Within DFT-PBEsol, Ag2Cu2Pt3 in C2/m is found to have a Pt-site bond length averaged over the 12 nearest neighbours of 2.741 angstrom.

CuBC4N4 in P-43m (+1% biaxial strain in the (110) plane) was studied in DFT (r2SCAN), where its total energy per atom referenced to zero strain equals 0.346 meV/atom and its half-trace of the in-plane stress tensor (compression negative) equals 0.505 GPa.

Within DFT (r2SCAN), BiS3Sc4 in I4/mmm (uniaxial strain ∥ [110]: -2%) is found to have an average Poisson strain of 0.604 %.

Ca2GaPt2Sn3 in Cm (under 0.5 GPa) was studied in hybrid DFT (HSE06), where its calculated bandgap equals 0.00 eV.

Co7Na4O16 in P21 was studied in DFT (r2SCAN) (remark: doubtful: the gap is so narrow that the bands may be inverted), where its electron effective mass equals 5.97 m0.

Within hybrid DFT (HSE06), CdO3Zr in Pnma is found to have a longest O bond length in the first coordination shell of 2.396 angstrom.

BiGeLiSe3 in P3m1 was studied in MACE-MPA-0 (machine-learned potential), where its formation energy equals -0.56 eV atom⁻¹.

O12Sc6W in R-3 was studied in AM05, where its calculated bandgap equals 3.24 eV.

Hg3Te4Zn in R3m was studied in GAM, where its Voigt–Reuss–Hill shear modulus equals 12.53 GPa, its Hill-averaged Young's modulus equals 32.68 GPa, its elastic stiffness coefficient c11 equals 46.42 GPa, its elastic stiffness coefficient c12 equals 19.61 GPa, its elastic stiffness coefficient c13 equals 16.34 GPa and its elastic stiffness coefficient c33 equals 53.32 GPa.

Within DFT (r2SCAN), AuCdGe2Sr in I-4m2 is found to have a cell volume per atom of 22.3 Å3/atom.

Within rSCAN, Li2FeAlO4 in Pmn21 is found to have a formation energy of -2.45 eV atom⁻¹.

Within hybrid DFT (HSE06), Al2AsP in P4/mmm (remark: doubtful: it includes the strain energy of another functional's geometry) is found to have a formation energy of -0.31 eV atom⁻¹.